DFT results

HSE06 run on Pa2BrCl8 (C2/m) finished: calculated band gap = 0.8 eV
HSE06 run on Bi2GaCa2 (Cmc21) finished: calculated band gap = 0.0 eV
HSE06 run on PdY4Se3 (Cmmm) finished: calculated band gap = 0.0 eV
HSE06 run on AlLiNa2H6 (Fm-3m) finished: calculated band gap = 3.8 eV
r2SCAN run on AmCs2Te3O12 (R-3m) finished: calculated band gap = 1.2 eV
r2SCAN run on RhCeAsO (P4/nmm) finished: calculated band gap = 0.0 eV
HSE06 run on double perovskite GdLiCs2Cl6 finished: calculated band gap = 6.1 eV
HSE06 run on TaCrBiO6 (Cmm2) finished: calculated band gap = 0.8 eV